Simulation summary

bixbyite yttria, F_O-Hf_Y complex, charge -2, spin 1, on the Y site with 6 O at a mean 2.28 Å, about C1 symmetry, nucleus: Y with 6 O at 2.24 to 2.39 Å, 3.79 Å from the atom with the most spin / HSE06 hybrid DFT (remark: hardly checked against measurements for such a metal; the orbital term is left out, and may be large; the isotropic part lacks core polarization) / smallest-magnitude principal value of the ⁸⁹Y hyperfine tensor -9.34 MHz / intermediate-magnitude principal value of the ⁸⁹Y hyperfine tensor -9.88 MHz / largest-magnitude principal value of the ⁸⁹Y hyperfine tensor -14.1 MHz